{"formula": "BaCa2V2O8", "sg": "P-3", "xc": "r2SCAN+U", "ΔH_f [eV per atom]": -2.9}
{"formula": "phosphorus trioxide (P4O6)", "sg": "P21/m, no. 11", "case": "(120)-oriented surface", "xc": "r2SCAN+rVV10", "E_surf [J/m2]": 0.2}
{"formula": "MgCa3O4", "sg": "Cmmm, no. 65", "case": "Rh_{Mg}", "xc": "the study of a defect in HSE06 (with r2SCAN's lattice and size correction)", "donor level below the CBM (HSE06) [eV]": 2.89, "HSE06 acceptor ionisation energy of the defect, measured from the top of the valence band [eV]": 3.04, "HSE06 ionization energy of the deepest defect level, measured from the nearer band edge [eV]": 2.76}
{"formula": "ZnTi2O", "sg": "Cmcm, no. 63", "case": "(001)-oriented surface, slab: large", "xc": "DFT (r2SCAN)", "fluorine adsorption energy calculated with the r²SCAN functional [eV]": -2.458}